Calculated properties

| Formula | Symmetry | System | Theory | Calculated band-gap energy [eV] |
|---|---|---|---|---|
| Hf3Zr3N4O6 | Cm | strained +0.75% in shear between [001] and [100] | DFT-PBE | 2.77 |